Calculated properties

Compound & Space group & System & Method & Remark & Result \\
\hline
Ti5Ru & P4/mmm & (110) surface, 8.5 Å film & MS1 & doubtful: it includes the strain energy of another functional's geometry & specific surface energy 1.98 J/m² \\
In$_{4}$Ga$_{3}$BP$_{8}$ & No. 3 & neutral vacant In site (Va$_\text{In}$) (site 2 of 4), simulation box of 32 atoms & DD-r²SCANH & - & calculated largest gap near E$_{F}$ 0.365 eV; calculated energy of the lowest unoccupied state relative to the highest occupied state 0.000 eV; largest local spin magnetic moment μ$_{spin}$ 0.211 Bohr magnetons \\
SrAs$_{2}$O$_{6}$(10$\bar{1}$1) surface & No. 193 & 7.9 Å thin film & HSE06 & - & calculated minimum direct band gap 5.011 eV \\
MgCo$_{2}$B$_{2}$(100) surface & No. 139 & 5.1 Å thin film & r2SCAN & - & average nearest-neighbor distance 2.048 Å; film thickness measured between the outermost atomic centers 3.424 Å; shortest nearest-neighbor distance 1.782 Å \\